Computed values

transition-state theory on optB88-vdW//r2SCAN+rVV10 predicts that tetrakis(ethylmethylamido)hafnium adsorbed on a full inhibitor layer of trimethoxy(propyl)silane (bound by Si(nPr)(OMe)3 → SiC5H13O2* + CH2O* + ½ H2; 2.0 per nm²) on bare W(110) surface (slab cell with a surface area of 1.48 nm²) (remark: not checked against measurements; with estimated vibrations) has a Arrhenius activation energy of molecular desorption (250 °C) of 1.15 eV, a log10 of the rate constant of molecular desorption in s⁻¹ (150 °C) of 6.7, a log10 of the rate constant of molecular desorption in s⁻¹ (250 °C) of 9.4 and a log10 of the rate constant of molecular desorption in s⁻¹ (350 °C) of 11.1.